Simulation summary

Zr0.233Y0.767N (Fm-3m, no. 225), disordered solid solution by r²SCAN => E_mix -9.5 meV atom⁻¹, solid-solution interaction parameter W -0.106 eV per shared site, total spin moment per atom 0.00 Bohr magnetons per atom, ρ_calc 6.18 g/cc, relative excess volume V^E/V_Vegard -0.9 %
Sn0.636Si0.364Se2 (P-3m1, no. 164), disordered solid solution by r2SCAN+rVV10 => E_mix 28.1 meV atom⁻¹, solid-solution interaction parameter W 0.364 eV per shared site, ρ_calc 5.45 g/cc, relative excess volume V^E/V_Vegard 0.7 %
V0.25Mg0.75B2 (P6/mmm, no. 191), disordered solid solution by r²SCAN => E_mix 32.6 meV atom⁻¹, solid-solution interaction parameter W 0.522 eV per shared site, ρ_calc 3.24 g/cc, relative excess volume V^E/V_Vegard -1.0 %
Ni1.5Nb1.5P (I-4, no. 82), disordered solid solution by r²SCAN (remark: The cell didn't keep the structure that is given, since its atoms moved up to 1.6 Å from their sites, so its values are those of a distorted form) => E_mix 57.9 meV atom⁻¹, solid-solution interaction parameter W 0.309 eV per shared site, ρ_calc 7.77 g/cc, relative excess volume V^E/V_Vegard 3.6 %
Ca2Ge0.875Si0.125O4 (Pnma), random alloy by r²SCAN => E_mix 0.7 meV atom⁻¹, solid-solution interaction parameter W 0.043 eV per shared site, ρ_calc 3.49 g/cc, relative excess volume V^E/V_Vegard 0.0 %
ScNb0.9Ta0.1O4 (P2/c, no. 13), disordered solid solution by r²SCAN => E_mix 0.0 meV atom⁻¹, solid-solution interaction parameter W -0.001 eV per shared site, ρ_calc 5.01 g/cc, relative excess volume V^E/V_Vegard 0.0 %
WNiB (I4/mcm), random alloy by r²SCAN => E_mix 147.6 meV atom⁻¹, solid-solution interaction parameter W 0.886 eV per shared site, ρ_calc 13.19 g/cc, relative excess volume V^E/V_Vegard 3.4 %
V0.238Ti0.762Te2 (P-3m1, no. 164), disordered solid solution by r2SCAN+rVV10 => E_mix -4.8 meV atom⁻¹, solid-solution interaction parameter W -0.079 eV per shared site, total spin moment per atom 0.15 Bohr magnetons per atom, ρ_calc 6.22 g/cc, relative excess volume V^E/V_Vegard 0.2 %
Hf0.875Mo0.125O2 (P2_1/c, no. 14), disordered solid solution by r²SCAN => E_mix 7.6 meV atom⁻¹, solid-solution interaction parameter W 0.208 eV per shared site, total spin moment per atom 0.00 Bohr magnetons per atom, ρ_calc 9.69 g/cc, relative excess volume V^E/V_Vegard 0.2 %
Sc0.733Zr0.267Si (Cmcm, no. 63), disordered solid solution by r²SCAN => E_mix 7.2 meV atom⁻¹, solid-solution interaction parameter W 0.074 eV per shared site, ρ_calc 3.95 g/cc, relative excess volume V^E/V_Vegard -0.1 %
Y2O2.938Se0.062 (Ia-3, no. 206), disordered solid solution by r²SCAN => E_mix 26.4 meV atom⁻¹, solid-solution interaction parameter W 2.154 eV per shared site, ρ_calc 5.04 g/cc, relative excess volume V^E/V_Vegard -0.1 %
W1.5Ni0.5B (I4/mcm, no. 140), disordered solid solution by r²SCAN (remark: The cell didn't keep the structure that is given, since the atoms of one kind of site moved 0.15 Å together, so its values are those of a distorted form) => E_mix 96.9 meV atom⁻¹, solid-solution interaction parameter W 0.776 eV per shared site, ρ_calc 15.2 g/cc, relative excess volume V^E/V_Vegard 2.3 %